Calculated properties

hexagonal GaN, lithium-magnesium pair (Li(Ga)–Mg(Ga)), charge -1, C1 but nearly Cs symmetry, atom: the defect's Li, with 4 N as neighbours by r²SCAN (remark: a nearby empty level may soften the modes too much) → single-atom (Einstein) wavenumber (stiffest axis, with all other atoms held) 483 cm-1, single-atom (Einstein) wavenumber (middle axis, with all other atoms held) 388 cm-1, single-atom (Einstein) wavenumber (softest axis, with all other atoms held) 331 cm-1